Task: estimate the r²SCAN result for HfRuB$_4$ (Cmmm).
Answer: plasma frequency 4.18 eV, rms Fermi velocity 5.13 ×10⁵ m/s, resistivity times mean free path 15.8 ×10⁻¹⁶ Ω m², lowest plasma frequency 3.76 eV, highest plasma frequency 4.91 eV and resistivity times mean free path along best axis 11.9 ×10⁻¹⁶ Ω m²

Task: estimate the r²SCAN+rVV10 result for Ti$_2$PS$_2$ (R$\bar{3}$m).
Answer: permittivity at 633 nm (ε1) 4.6 and permittivity at 633 nm (ε2) 10

Q: What does r²SCAN give for RhZn$_2$Ge (P6$_3$/mmc)?
A: The elastic constant (C11) is 250 GPa, the elastic constant (C12) is 163 GPa, the elastic constant (C13) is 50.9 GPa, the elastic constant (C33) is 234 GPa and the elastic constant (C44) is 46.0 GPa.

Task: estimate the HSE06 result for PbMoF$_5$ (C2/c).
Answer: sizes of the largest moments within atomic spheres (Mo) 1.71 μB